DFT results

- Sb4Se4ICl3 (Cm): r2SCAN+D3(BJ) electron effective mass 0.29 mₑ
- Mn$_2$OSe (I-42d): HSE (remark: not the ground state) electron effective mass 0.15 mₑ
- Cd$_2$Li$_2$RbKO$_4$ (Cm): r2SCAN+D3(BJ) electron effective mass 0.33 mₑ
- Pb$_4$SeS$_2$Te (Cmmm): r²SCAN (remark: doubtful) electron effective mass 0.18 mₑ
- Al$_4$In$_2$AgLi$_5$Se$_{12}$ (I-4): r²SCAN electron effective mass 0.28 mₑ
- BaCsP (P4/nmm): SCAN+rVV10 electron effective mass 0.34 mₑ
- Al$_3$P$_2$As (I-4m2): GGA-PBEsol (remark: doubtful) electron effective mass 0.32 mₑ
- Zn$_2$Pb$_3$STe$_4$ (Cm): vdW-DF3-opt1 (remark: doubtful) electron effective mass 0.35 mₑ
- Zn$_3$Cd$_2$S$_4$Se (Imm2): GGA-PBEsol electron effective mass 0.13 mₑ
- SrCu2SiSe4 (I-42m): BEEF-vdW electron effective mass 0.16 mₑ
- Al$_2$Cu$_2$SO$_3$ (Pm): r²SCAN electron effective mass 0.54 mₑ
- ScFrO$_2$ (I-42d): AM05 electron effective mass 0.32 mₑ
- Rb3K3Hg3Te2Se (Imm2): r2SCAN+D4 (remark: doubtful) electron effective mass 0.46 mₑ
- TiAg$_2$Rb$_2$Se$_4$ (C222): r2SCAN+D3(BJ)-ATM electron effective mass 0.89 mₑ
- TaAlPb$_2$O$_6$ (P4/mmm): HLE17 (remark: doubtful) electron effective mass 0.48 mₑ
- Cs2AgBr (P4/mmm): r²SCAN electron effective mass 0.36 mₑ
- ZnMg$_3$Se$_3$Te (Pm): WC electron effective mass 0.16 mₑ
- Zn$_2$Mg$_2$Se$_3$Te (R3m): r²SCAN electron effective mass 0.17 mₑ
- Mg$_2$SrS$_3$ (P-3m1): OFR2 electron effective mass 0.48 mₑ
- GaTlMg$_2$Li$_2$O$_6$ (C2): TASK electron effective mass 0.41 mₑ
- BaLi$_2$AsP (I4mm): LAK electron effective mass 0.42 mₑ
- LaSr$_2$NaTe$_4$ (P2/m): MS0 electron effective mass 0.45 mₑ
- Ca$_2$SiF$_8$ (C2/m): PBEsol+D3 electron effective mass 0.59 mₑ
- aluminium niobate (AlNbO$_4$) (F-43m): SCAN electron effective mass 2.48 mₑ